1. gas-phase reaction Sn(nPr)Cl3 → SnHCl3 + propene: r2SCAN-D4//PBE0-D3(BJ) (remark: not checked against measurements) enthalpy of activation at 298 K (one step) 268.3 kJ mol⁻¹
2. amorphous Ga2O3, Ga atom (bonded to 5 O; 2.52 Å from the defect) at an O vacancy holding two H (charge +2; as one H on metal and a hydroxyl; the missing O was bonded to 3 Ga; nearest metals Ga at 1.8 Å, Ga at 1.9 Å, Ga at 2.2 Å, Ga at 2.8 Å and Ga at 2.9 Å): HSE06 on r2SCAN geometries (remark: such values missed their lab check; a learned potential made the glass) ⁷¹Ga quadrupolar coupling constant C_Q 10.8 MHz
3. methyl-terminated OSG (SiCOH) with Me/Si = 1.0 (Si22C22O33H66 cell), reaction Si-CH3 + H2 → Si-H + CH4 of one molecule with one Si-CH3 bond, one bond chosen for a low TS, 1.86 Å long, coordination 2 O + 2 C at the attacked Si and 3 H + 1 Si at the leaving C, angles to the bond at that C 110°, 111°, 112°: r2SCAN on r2SCAN+rVV10 geometries (remark: the same calculation in r2SCAN+rVV10 missed its lab check on reaction energies; the glass is a bond-switching model) net reaction energy (zero at infinitely separated molecule and glass, byproduct evolved as free gas, exothermic negative) -0.18 eV
4. a vacancy of Ir in amorphous Ir45Ta55, mean over sites: DFT (r2SCAN) (remark: not checked against measurements; a learned potential made the glass; only 2 sites gave a value; sites were chosen for an easy hop of the host's atom) vacancy migration barrier via a neighboring Ir atom 1.06 eV
5. gas-phase reaction SiH3OCH(CH2N(CH3)2)(CH3) → SiHOCH(CH2N(CH3)2)(CH3) + H2: transition-state theory on ωB97M-V//PBE0-D3(BJ) with Lindemann falloff (remark: this method missed its lab check on main-group rates) log10 of the pressure-dependent rate constant in s⁻¹ at 300 °C and 100 Pa of N2 -10.5
6. free-standing (100) slab of monoclinic (P21/c) ZrO2 with 6 cation layers, 4 H2O adsorbed on each surface per 28 Å² cell: LDA on r2SCAN+rVV10 geometries (remark: the same calculation in r2SCAN+rVV10 missed its lab check) surface energy per unit area (mean of both faces, relative to the crystal and free H2O at 0 K) -1.65 J/m2, ΔE_ads per H2O vs. the bare slab (exothermic if negative) -1.498 eV
7. CHCHC adsorbed on Rh(111) precovered with 4.0 N per nm², 1.01 nm² cell: rev-vdW-DF2 shortest adsorbate-to-substrate C–Rh bond distance 1.95 Å, internal C-C bond length of the adsorbate 1.43 Å, C–H bond length in the adsorbate 1.10 Å
8. CH3C(CH3)O on the Si/Ti-terminated C54 TiSi2(131) surface (a < b < c setting): detailed balance with unit sticking on rev-vdW-DF2 (remark: this method missed its lab check on binding energies) log10(k_des/s⁻¹) at 200 °C -2.3, log10(k_des/s⁻¹) at 300 °C 1.3, log10(k_des/s⁻¹) at 400 °C 3.8
9. isolated neutral Y–Sb diatomic system, lowest state found, head-on (180° c.m. scattering), c.m. energies: scalar-relativistic MP2 (remark: not checked against measurements) distance of closest approach at 3000 eV 0.4932 Å
10. α-quartz SiO2 (P3221), Hf on Si's site next to a vacancy of O, net spin 0 μB at charge +2 and 1 μB at charge +1, in a metastable form at charge +2: HISS (remark: one charge is never the lowest (negative U); such values missed their lab check) relaxation energy in charge state +2, from the equilibrium geometry of charge state +1 4.04 eV, relaxation energy in charge state +1, from the equilibrium geometry of charge state +2 1.95 eV
11. O interstitial at the coincidence-site-lattice interface between Al3Sc(111) and N-terminated TaN(0001) with the WC structure, most stable interstitial site, one solute atom per 0.87 nm², matched at 1:4 surface cells, rotated by 0°, TaN strained by -1.6% and -1.6%: DFT (r2SCAN) (remark: not checked against measurements; an idealized interface, with no sites tried inside the TaN) energy of the segregated solute minus that of the solute at an interstitial site in bulk Al3Sc -1.18 eV
12. (Mg, Si)-codoped w-GaN with Mg on 25% and Si on 25% of cation sites, fully relaxed, single Ga24Mg12Si12N48 SQS: r2SCAN+rVV10 cell volume normalized per cation site 22.00 Å3, c/a axial ratio 1.610, u_avg (wurtzite internal parameter) 0.3792